Simulation summary

O₂ adsorbed on amorphous Al₂O₃ (F: 7.2 nm⁻²), coverage 0.90 per nm², intact / r2SCAN+rVV10 (remark: not checked against measurements; one small patch, and a learned potential made the glass; the surface is metastable, as it has a lower form) / adsorption energy E_ads (negative = exothermic): -0.28 eV
CF₂ on the Si(100)-(2×1):Cl surface, one Cl on every dimer atom, coverage 0.85 per nm², intact / HSE06-D3//r2SCAN+rVV10 (remark: not checked against measurements; at best metastable, as a reacted form is lower in r2SCAN+rVV10) / adsorption energy E_ads (negative = exothermic): -0.11 eV
SiMe2Cl2 adsorbed on α-quartz SiO2(0001) with 9.7 geminal silanols per nm², coverage 0.70 per nm², intact / rev-vdW-DF2//r2SCAN+rVV10 (remark: the same calculation in r2SCAN+rVV10 missed its lab check) / adsorption energy E_ads (negative = exothermic): -0.32 eV
SiH(NMe2)3 adsorbed on β-Si3N4(0001) with 6.0 NH2 and 6.0 NH per nm², coverage 0.67 per nm², intact / RPBE-D3//r2SCAN+rVV10 (remark: not checked against measurements) / adsorption energy E_ads (negative = exothermic): -0.71 eV
tBuNH2 adsorbed on bare Rh(111), coverage 1.01 per nm², intact / vdW-DF2 (remark: the same calculation in r2SCAN+rVV10 missed its lab check) / adsorption energy E_ads (negative = exothermic): -1.09 eV
CH3CHCHCCH adsorbed on Mo(321) / r2SCAN+rVV10//rev-vdW-DF2 (remark: the same calculation in rev-vdW-DF2 missed its lab check) / E_ads (negative if bound): -5.07 eV / E_form using CH₄ gas and H₂ gas as references: 3.07 eV
GaEt3 adsorbed on fluorinated monoclinic HfO2(001), with 7.6 bridging F per nm², coverage 0.95 per nm², intact / RPBE-D3//r2SCAN+rVV10 (remark: not checked against measurements; one of several forms of this termination; the surface is metastable, as it has a lower form) / adsorption energy E_ads (negative = exothermic): -0.90 eV
HfBr₄ adsorbed on hydroxylated m-ZrO₂(-111), 4.5 bridging OH nm⁻², coverage 0.75 per nm², intact / r2SCAN+rVV10 (remark: not checked against measurements; a bond of the surface opens) / adsorption energy E_ads (negative = exothermic): -3.41 eV